{"compound": "hexagonal Ba-In-Bi compound BaIn2Bi2", "space_group": "P63/mmc, hexagonal", "method": "r2SCAN+rVV10", "Ba 5d contribution to N(E_F) in states per eV per Ba atom": 0.004, "In 5s contribution to N(E_F) in states per eV per In atom": 0.003, "In 5p contribution to N(E_F) in states per eV per In atom": 0.002, "Bi 6s contribution to N(E_F) in states per eV per Bi atom": 0.001, "Bi 6p contribution to N(E_F) in states per eV per Bi atom": 0.011}
{"compound": "rhombohedral CrTi3Se8 (chromium titanium selenide)", "space_group": "R-3m, rhombohedral", "method": "r2SCAN+rVV10", "Cr 3d contribution to N(E_F) in states per eV per Cr atom": 0.38, "Ti 3d contribution to N(E_F) in states per eV per Ti atom": 0.21, "Se 4p contribution to N(E_F) in states per eV per Se atom": 0.34}
{"compound": "rhombohedral Mg4ScNb3N8 (magnesium scandium niobium nitride)", "space_group": "R-3m, rhombohedral", "method": "DFT-r2SCAN", "Sc 3d contribution to N(E_F) in states per eV per Sc atom": 0.099, "Nb 4d contribution to N(E_F) in states per eV per Nb atom": 0.76, "N 2p contribution to N(E_F) in states per eV per N atom": 0.13}
{"compound": "RhCuAl2", "space_group": "Cmme", "method": "DFT-r2SCAN", "Rh 4d contribution to N(E_F) in states per eV per Rh atom": 0.14, "Cu 3d contribution to N(E_F) in states per eV per Cu atom": 0.013, "Al 3p contribution to N(E_F) in states per eV per Al atom": 0.062}
{"compound": "orthorhombic Sr3Rh3As2 (strontium rhodium arsenide)", "space_group": "Pnma, orthorhombic", "method": "DFT-r2SCAN", "Sr 4d contribution to N(E_F) in states per eV per Sr atom": 0.26, "Rh 4d contribution to N(E_F) in states per eV per Rh atom": 0.38, "As 4s contribution to N(E_F) in states per eV per As atom": 0.022, "As 4p contribution to N(E_F) in states per eV per As atom": 0.23}
{"compound": "cubic Sr-La-Mg compound SrLaMg4", "space_group": "F-43m, cubic", "method": "DFT-r2SCAN", "Sr 4d contribution to N(E_F) in states per eV per Sr atom": 0.78, "La 5d contribution to N(E_F) in states per eV per La atom": 1.26, "La 4f contribution to N(E_F) in states per eV per La atom": 0.11}
{"compound": "tetragonal Y2MgIr4Ge3 (yttrium magnesium iridium germanide)", "space_group": "P-4m2, tetragonal", "method": "DFT-r2SCAN", "Y 4d contribution to N(E_F) in states per eV per Y atom": 0.64, "Ir 5d contribution to N(E_F) in states per eV per Ir atom": 0.43, "Ge 4s contribution to N(E_F) in states per eV per Ge atom": 0.047, "Ge 4p contribution to N(E_F) in states per eV per Ge atom": 0.39}
{"compound": "rhombohedral CO3S3Sc8", "space_group": "R-3m, rhombohedral", "method": "DFT-r2SCAN", "Sc 3d contribution to N(E_F) in states per eV per Sc atom": 0.64, "C 2p contribution to N(E_F) in states per eV per C atom": 0.046, "O 2p contribution to N(E_F) in states per eV per O atom": 0.049, "S 3p contribution to N(E_F) in states per eV per S atom": 0.056}
{"compound": "YHf2P3", "space_group": "P-3m1", "method": "DFT-r2SCAN", "Y 4d contribution to N(E_F) in states per eV per Y atom": 0.34, "Hf 5d contribution to N(E_F) in states per eV per Hf atom": 0.50, "P 3p contribution to N(E_F) in states per eV per P atom": 0.11}
{"compound": "tetragonal Y2MgInN (yttrium magnesium indium nitride)", "space_group": "P4/mmm, tetragonal", "method": "DFT-r2SCAN", "Y 4d contribution to N(E_F) in states per eV per Y atom": 0.13, "In 5s contribution to N(E_F) in states per eV per In atom": 0.001, "In 5p contribution to N(E_F) in states per eV per In atom": 0.040, "N 2p contribution to N(E_F) in states per eV per N atom": 0.007}
{"compound": "tetragonal B2CDyRh2", "space_group": "I4/mmm, tetragonal", "method": "DFT-r2SCAN", "Dy 5d contribution to N(E_F) in states per eV per Dy atom": 0.24, "Rh 4d contribution to N(E_F) in states per eV per Rh atom": 0.52, "B 2p contribution to N(E_F) in states per eV per B atom": 0.15, "C 2p contribution to N(E_F) in states per eV per C atom": 0.28}
{"compound": "cubic Ce6Mg23Sb (cerium magnesium antimonide)", "space_group": "Fm-3m, cubic", "method": "DFT-r2SCAN", "Ce 5d contribution to N(E_F) in states per eV per Ce atom": 1.44, "Ce 4f contribution to N(E_F) in states per eV per Ce atom": 0.40, "Sb 5s contribution to N(E_F) in states per eV per Sb atom": 0.011, "Sb 5p contribution to N(E_F) in states per eV per Sb atom": 0.070}
{"compound": "tetragonal GdPdSb2 (gadolinium palladium antimonide)", "space_group": "P4/nmm, tetragonal", "method": "DFT-r2SCAN", "Gd 5d contribution to N(E_F) in states per eV per Gd atom": 0.54, "Gd 4f contribution to N(E_F) in states per eV per Gd atom": 0.067, "Pd 4d contribution to N(E_F) in states per eV per Pd atom": 0.41, "Sb 5s contribution to N(E_F) in states per eV per Sb atom": 0.029, "Sb 5p contribution to N(E_F) in states per eV per Sb atom": 0.49}
{"compound": "orthorhombic La-Ni-Bi compound La12Ni5Bi", "space_group": "Immm, orthorhombic", "method": "DFT-r2SCAN", "La 5d contribution to N(E_F) in states per eV per La atom": 0.93, "La 4f contribution to N(E_F) in states per eV per La atom": 0.099, "Ni 3d contribution to N(E_F) in states per eV per Ni atom": 0.24, "Bi 6s contribution to N(E_F) in states per eV per Bi atom": 0.025, "Bi 6p contribution to N(E_F) in states per eV per Bi atom": 0.27}
{"compound": "cubic V-Mo-Cr-Mn compound VMoCrMn", "space_group": "F-43m, cubic", "method": "DFT-r2SCAN", "V 3d contribution to N(E_F) in states per eV per V atom": 0.68, "Mo 4d contribution to N(E_F) in states per eV per Mo atom": 0.60, "Cr 3d contribution to N(E_F) in states per eV per Cr atom": 0.37, "Mn 3d contribution to N(E_F) in states per eV per Mn atom": 0.68}
{"compound": "monoclinic Ba-In compound Ba4In3", "space_group": "C2/c, monoclinic", "method": "DFT-r2SCAN", "Ba 5d contribution to N(E_F) in states per eV per Ba atom": 0.77, "In 5s contribution to N(E_F) in states per eV per In atom": 0.040, "In 5p contribution to N(E_F) in states per eV per In atom": 0.74}
{"compound": "hexagonal InNi2", "method": "DFT-r2SCAN", "Ni 3d contribution to N(E_F) in states per eV per Ni atom": 0.54, "In 5s contribution to N(E_F) in states per eV per In atom": 0.045, "In 5p contribution to N(E_F) in states per eV per In atom": 0.23}
{"compound": "tetragonal Mg-Ag-Au compound Mg5Ag4Au", "space_group": "P4/mmm, tetragonal", "method": "DFT-r2SCAN", "Ag 4d contribution to N(E_F) in states per eV per Ag atom": 0.024, "Au 5d contribution to N(E_F) in states per eV per Au atom": 0.040}
{"compound": "MgZrSb", "space_group": "I4/mmm", "method": "DFT-r2SCAN", "Zr 4d contribution to N(E_F) in states per eV per Zr atom": 1.04, "Sb 5s contribution to N(E_F) in states per eV per Sb atom": 0.009, "Sb 5p contribution to N(E_F) in states per eV per Sb atom": 0.18}
{"compound": "Y2Co3IrP4", "space_group": "P-4m2", "method": "DFT-r2SCAN", "Y 4d contribution to N(E_F) in states per eV per Y atom": 0.30, "Co 3d contribution to N(E_F) in states per eV per Co atom": 0.36, "Ir 5d contribution to N(E_F) in states per eV per Ir atom": 0.29, "P 3p contribution to N(E_F) in states per eV per P atom": 0.15}
{"compound": "tetragonal La-Pt-Au compound La2Pt2Au", "space_group": "P4/mbm, tetragonal", "method": "DFT-r2SCAN", "La 5d contribution to N(E_F) in states per eV per La atom": 1.03, "La 4f contribution to N(E_F) in states per eV per La atom": 0.092, "Pt 5d contribution to N(E_F) in states per eV per Pt atom": 0.14, "Au 5d contribution to N(E_F) in states per eV per Au atom": 0.051}
{"compound": "Sc3CoIr2Sn3", "space_group": "P-62m", "method": "DFT-r2SCAN", "Sc 3d contribution to N(E_F) in states per eV per Sc atom": 0.39, "Co 3d contribution to N(E_F) in states per eV per Co atom": 0.39, "Ir 5d contribution to N(E_F) in states per eV per Ir atom": 0.21, "Sn 5s contribution to N(E_F) in states per eV per Sn atom": 0.009, "Sn 5p contribution to N(E_F) in states per eV per Sn atom": 0.21}
{"compound": "orthorhombic Ta2Rh5Ge (tantalum rhodium germanide)", "space_group": "Pbam, orthorhombic", "method": "DFT-r2SCAN", "Ta 5d contribution to N(E_F) in states per eV per Ta atom": 0.91, "Rh 4d contribution to N(E_F) in states per eV per Rh atom": 0.50, "Ge 4s contribution to N(E_F) in states per eV per Ge atom": 0.079, "Ge 4p contribution to N(E_F) in states per eV per Ge atom": 0.26}
{"compound": "SrMg3Ir", "space_group": "Pm-3m", "method": "DFT-r2SCAN", "Sr 4d contribution to N(E_F) in states per eV per Sr atom": 0.86, "Ir 5d contribution to N(E_F) in states per eV per Ir atom": 0.14}